Crystal; Space group; System; Method; Remark; Result
amorphous SiO₂ slab with an areal density of 4.1 OH per nm²; -; "etch step (*O)SiF3 + HF(g) → *OH + SiF4(g) (HF breaking the last Si-O back bond, with a neighbouring group of the surface as the proton's relay; once the site has reacted with 1 HF), initial bond lengths at one Si site: Si–F 1.56, 1.57, 1.57 Å, Si–O 1.59 Å, cell area 1.45 nm²"; rev-vdW-DF2//r2SCAN+rVV10; "not checked against measurements; one patch of a glass that a learned potential made; one site of one small amorphous model; the surface is metastable, as it has a lower form"; "adsorption energy of the unreacted molecule (negative = exothermic) -0.69 eV; ΔE_rxn (separated reactants → separated products) -0.03 eV; energy of the separated products relative to the separated reactants, at the most favourable site found -0.23 eV; reaction energy to the adsorbed products, referenced to the separated reactants, excluding desorption -0.31 eV"
ZnInGaO₄; R3m; Re_{Ga} defect; hybrid DFT (HSE06); -; "dNN(Re–O) at q = +4 1.77 Å; Re off-site displacement, q = +4 0.00 Å; dNN(Re–O) at q = +3 1.75 Å; Re off-site displacement, q = +3 0.07 Å; dNN(Re–O) at q = +2 1.84 Å; Re off-site displacement, q = +2 0.00 Å"
bare a-HfO₂ slab; -; reaction Hf(CH3COO)3* + CH3COOH(g) → Hf(CH3COO)4* + H* (on O) at a top Hf atom (originally bonded to 5 O), surface unit cell of 1.19 nm²; RPBE//r2SCAN+rVV10; "not checked against measurements; a state may be metastable; crowded by its periodic images; one patch of a glass that a learned potential made"; ΔE_rxn for the ligand-uptake step -0.43 eV
the reaction MoCl5* → MoCl4* + Cl* on Mo(110) precovered with 8.0 Cl per nm²; -; 1.12 nm² cell; harmonic transition-state theory on rev-vdW-DF2; "this method missed its lab check on clean surfaces' barriers; the barrier may be too high, as the path starts above the reactants' lowest state; the layer rearranges into a higher form than its reference, and a lower one may exist; the barrier may be too low, as DFT didn't follow the whole path; any barrier to entering the layer is left out"; log10 of the reactive sticking probability at 300 °C, assuming no blocking by the layer -0.4
gas-phase dissociative electron attachment e⁻ + SiH(vinyl) → Si(vinyl) + H⁻; -; -; CCSD(T)//ωB97X-D3(BJ); not checked against measurements; thermochemical onset at 0 K 2.51 eV
cyclo[C(C(CH₂)(CH₃))CH(O)CHC(CH₂)CHCH](ads) + O(ads) → cyclo[C(C(CH₂)₂)CH(O)CHC(CH₂)CHCH](ads) + OH(ads) on Ru(0001); -; -; harmonic transition-state theory on r2SCAN+rVV10//rev-vdW-DF2; the same calculation in rev-vdW-DF2 missed its lab check on barriers; "200 °C forward rate constant per site at unit coverages, log10(k/s⁻¹) 0.8; 300 °C forward rate constant per site at unit coverages, log10(k/s⁻¹) 2.9; 400 °C forward rate constant per site at unit coverages, log10(k/s⁻¹) 4.5; common logarithm of the rate constant of the back reaction in s⁻¹ per site, at 300 °C and unit coverages 3.6"